Ru at an interstitial site (Ruᵢ) in m-HfO₂ (charge 0, atom: Hf with 7 O at 2.13 to 2.26 Å and 1 Ru at 2.46 Å, 2.5 Å from the defect) was studied in HSE06 ΔSCF on r²SCAN geometries (remark: such values missed their lab check, which had only other elements; the frozen core may make Hf's shifts 10 to 20% too large; less sure, as charge may have moved towards the hole), where its ΔEB(Hf 4f) relative to the perfect crystal equals -0.71 eV.

Within PBEsol ΔSCF on HSE06+D3(BJ) geometries, a Hf atom (bonded to 8 O at 1.92 to 2.75 Å; 2.6 Å into the amorphous HfO2 from the interface) in a stack of amorphous HfO2 on monolayer WSe2 (remark: atoms' shifts narrowly missed their lab check; one small model of the interface; the frozen core made Hf's shifts 21% too large in test molecules) is found to have a hafnium 4f binding energy minus its average over the interior of the amorphous HfO₂ layer of -0.19 eV, an initial-state component of the hafnium 4f chemical shift from the mean peak position inside the amorphous HfO₂ of -0.20 eV and a Hf 4f final-state shift vs. the mean BE inside the a-HfO₂ layer of 0.01 eV.

A Hf atom (bonded to 6 O at 1.99 to 2.71 Å; 3.6 Å from the defect's centre; 0.7 Å into the amorphous HfO2 from the interface) at an O vacancy (charge +2; 4.1 Å into the amorphous HfO2 from the interface) in a stack of amorphous HfO₂ on an amorphous Al₂O₃ substrate was studied in r²SCAN ΔSCF on HSE06 geometries (remark: atoms' shifts narrowly missed their lab check; one small model of the interface; the frozen core made Hf's shifts 21% too large in test molecules), where its Hf 4f binding energy shift with respect to the same atom without the defect equals 0.78 eV.

Within r²SCAN ΔSCF, Ag replacing Hf (AgHf) in ordered Hf₀.₅Zr₀.₅O₂ (No. 7) (polar orthorhombic phase, Hf and Zr in alternate (001) planes, charge -3, atom: Hf with 7 O at 1.95 to 2.27 Å, 3.7 Å from the defect) (remark: such values missed their lab check, which had only other elements; the frozen core may make Hf's shifts 10 to 20% too large) is found to have a ΔEB(Hf 4f) relative to the perfect crystal of -0.66 eV, an initial-state component of the hafnium 4f XPS chemical shift, referenced to the defect-free host of -0.59 eV and a core-hole screening component of the hafnium 4f XPS chemical shift vs. the defect-free crystal of -0.07 eV.

A Hf atom (bonded to 6 O at 1.96 to 2.20 Å and 1 N at 2.57 Å; 2.1 Å from the defect's centre; 2.5 Å into the amorphous HfO2 from the electrode's outer plane) at an O vacancy (2.1 Å into the amorphous HfO2 from the electrode's outer plane) in a stack of amorphous HfO₂ layer between (001)-oriented TiN electrodes with an additional 5.2 oxygen atoms per square nanometre was studied in LAK ΔSCF on r²SCAN geometries (remark: atoms' shifts narrowly missed their lab check; one small model of the interface; the stack has a lower, rebuilt form; includes a wider rearrangement of the stack; atoms move off their sites; the frozen core made Hf's shifts 21% too large in test molecules), where its Hf 4f binding energy shift with respect to the same atom without the defect equals -0.24 eV.